Calculated properties

r²SCAN+rVV10 run on Cu₃Ga₄Se₈ in No. 5 finished: calculated density = 5.50 g/cc, energy relative to competing phases = 4 meV atom⁻¹, E_coh = 3.64 eV per atom, N(EF) = 0.42 per eV per atom
r²SCAN run on Ni₃Al₄O₉ in No. 2 finished: calculated density = 4.80 g/cc, energy relative to competing phases = 35 meV atom⁻¹, E_coh = 5.85 eV per atom